1. Cd5Se4Te (I-4m2): MACE-MPA-0 (machine-learned potential) average volume per atom 31.5 A^3/atom
2. ZrNb3C4 (R-3m): PET-OMAD-S (machine-learned potential) average volume per atom 11.4 A^3/atom